Computed values

| formula | system | functional | remark | mean qB(Er) [e] | mean qB(Hf) [e] | mean qB(Zr) [e] | mean qB(O) [e] |
|---|---|---|---|---|---|---|---|
| erbium-doped tetragonal Hf0.5Zr0.5O2 (space group P42/nmc) with Er on 6.25% of its cation sites and compensating vacancies on 1.56% of its O sites | clamped to the polar phase's (111) plane at +2% biaxial strain, in its own lowest orientation, one quasi-random Hf15Zr15Er2O63 cell | r2SCAN+rVV10 | the tetragonal cell is distorted, and is tetragonal only on average | 2.23 | 2.73 | 2.69 | -1.36 |